First-principles data

HSE predicts that tetragonal CuHgSe2 (#122) has a cell volume per atom of 24 Å³/atom.
r²SCAN predicts that Fe4GaAl3 (P4/mmm) has a cell volume per atom of 13 Å³/atom.
HSEsol predicts that Zn2TeS (Cm) has a cell volume per atom of 23 Å³/atom.
r2SCAN+rVV10 predicts that triclinic Sr2Ge3O8 (#2) has a cell volume per atom of 13 Å³/atom.
HSE gives monoclinic Li3Zn2SbO6 (#12) a cell volume per atom of 10 Å³/atom.
r2SCAN+rVV10 gives Tl2Cu2ZrTe4 (C2/m) a cell volume per atom of 27 Å³/atom.
HSE predicts that SrLaMgTaO6 (P21) has a cell volume per atom of 13 Å³/atom.
r²SCAN gives rhombohedral Ba3Ru2O9 (#167) a cell volume per atom of 14 Å³/atom.